Calculated properties

Crystal; Space group; System; Method; Remark; Result; measured
Mo3ReS6Te2; Cm; at 4 GPa; DFT (LDA); -; electronic density of states near the Fermi level (within about 0.4 eV) 0.250 states/eV per atom; -
Ta3O8; Pmma; under uniaxial strain of +0.75% in the [010] direction; r2SCAN+SOC; -; electronic density of states near the Fermi level (within about 0.4 eV) 0.418 states/eV per atom; -
Pt2Al; Pmma; +3% biaxial (001) strain at constant perpendicular cell length; DFT-PBEsol; -; "electronic density of states near the Fermi level (within about 0.4 eV) 0.279 states/eV per atom; elastic strain energy 38.94 meV/atom; mean in-plane stress σ∥ (positive = tensile) 13.19 GPa"; -
Sn2Pt3SSe9; Cm; -; rev-vdW-DF2; -; electronic density of states near the Fermi level (within about 0.4 eV) 0.175 states/eV per atom; -
Ti2CrIr2CuGa2; P-4m2; P-4m2 order with 33% unlike pairs; DFT-PBEsol; -; "electronic density of states near the Fermi level (within about 0.4 eV) 0.740 states/eV per atom; E_rel (reference: P-4m2 ordering, 100% unlike pairs) 119.6 meV/atom"; -
tetragonal pentamolybdenum trisilicide; I4/mcm; at 4 GPa; DFT-r2SCAN; -; electronic density of states near the Fermi level (within about 0.4 eV) 0.596 states/eV per atom; -
SrBaHfVO6; F-43m; spin-restricted; DFT-r2SCAN; -; electronic density of states near the Fermi level (within about 0.4 eV) 0.396 states/eV per atom; -
NbSTe; F-43m; -; mBEEF; -; electronic density of states near the Fermi level (within about 0.4 eV) 0.625 states/eV per atom; -
Ti3TaAl2N2; P-3m1; -1.5% uniaxial strain along [11-20], other dimensions held; MS1; -; electronic density of states near the Fermi level (within about 0.4 eV) 0.352 states/eV per atom; -
Cu3AsTe4; Pmn21; ε_biax = +0.75% in the (001) plane; DFT-HSE06; -; electronic density of states near the Fermi level (within about 0.4 eV) 0.222 states/eV per atom; -
Y2PtAuGa4Al8; I4/mmm; -; DFT-r2SCAN; doubtful; electronic density of states near the Fermi level (within about 0.4 eV) 0.178 states/eV per atom; -
In2Au4SbBi; Cmme; -; DFT-HSE06; doubtful; electronic density of states near the Fermi level (within about 0.4 eV) 0.363 states/eV per atom; -
CrN; I4/mmm; +1% biaxial strain in the (110) plane; DFT-PBEsol; -; "electronic density of states near the Fermi level (within about 0.4 eV) 0.799 states/eV per atom; largest local spin magnetic moment μ_spin 2.115 μB; elastic strain energy 2.843 meV/atom; mean in-plane stress σ∥ (positive = tensile) 6.287 GPa"; unstrained CrN (phase not stated): ordered moment = 2.36 μB (for Cr, 4.2 K, low-temperature distorted phase, neutron diffraction)
Mo2TaVSe8; Pmm2; -; r2SCAN+D3(BJ); -; "electronic density of states near the Fermi level (within about 0.4 eV) 0.444 states/eV per atom; spin polarization P close to the Fermi level -11.80 %; largest local spin magnetic moment μ_spin 0.911 μB"; -
Ca3W2N6; I4/mmm; ε_biax = +2% in the (001) plane; SCAN; -; electronic density of states near the Fermi level (within about 0.4 eV) 0.079 states/eV per atom; -
HfZr6In; Cmmm; Cmmm order; DFT-HSE06; -; electronic density of states near the Fermi level (within about 0.4 eV) 0.901 states/eV per atom; -